| compound | case | theory | kinetic energy of the Mo along the normal (at 109.38 fs) [eV] | kinetic energy of the Mo along the normal (at 140.26 fs) [eV] | kinetic energy of the Mo along the normal (at 182.36 fs) [eV] | kinetic energy of the Mo along the normal (at 241.31 fs) [eV] |
|---|---|---|---|---|---|---|
| N-modified Mo(110) (4.8 N nm⁻² added to the bare surface) | recoil ejection of Mo from the surface, Mo launched straight out along the surface normal, E_recoil = 10.45 eV, 10×Mo-Mo + 2×Mo-N bonds, 0.94 Å under the highest atom, A = 0.84 nm², T = 0 K, one run | r2SCAN molecular dynamics | 1.80 | 0.86 | 0.47 | 0.31 |